an O vacancy with added H near the interface of monoclinic HfO2(001) on amorphous SiO2, 0.2 Å into the monoclinic HfO2 from interface 1
functional: HSE06
remark: one site in one model; a metastable level; the passivant doesn't stay bonded at the defect; includes a wider rearrangement of the stack; its depth differs with its charge; this method missed its lab check
transition level above valence band of monoclinic HfO2 (+3/+2): 4.68 eV